Simulation summary

compound & system & method & remark & result \\
\hline
amorphous SiO2 with 4.1 OH per nm² & reaction O-H* + HfCp(NMe2)3 → O-Hf(C5H5)(NMe2)2* + HNMe2 (HfCp(NMe2)3 = (cyclopentadienyl)tris(dimethylamido)hafnium) at a full inhibitor layer of butyltrihydroxysilane (bound by Si(nBu)(OH)3 + H* → SiC4H11O2* + H2O; 2.8 per nm²), less one molecule per cell,, 1.45 nm² cell, gas at 10 Pa & transition-state theory on rev-vdW-DF2//r2SCAN+rVV10 & not checked against measurements; one patch of a glass that a learned potential made; the slab has a lower form; with estimated vibrations & log10 of the net rate per site in s⁻¹, ignoring competing reactions (150 °C) 3.9; log10 of the net rate per site in s⁻¹, ignoring competing reactions (250 °C) 2.5; log10 of the net rate per site in s⁻¹, ignoring competing reactions (350 °C) 1.2 \\
the reaction Ru(acac)3* → Ru(acac)2* + acac* on Ru(0001) precovered with 7.5 H per nm² & 1.59 nm² cell, acac: acetylacetonate & r2SCAN+rVV10//rev-vdW-DF2 & the same calculation in rev-vdW-DF2 missed its lab check on clean surfaces' barriers; DFT didn't follow the whole path & activation barrier from the adsorbed reactant 0.30 eV \\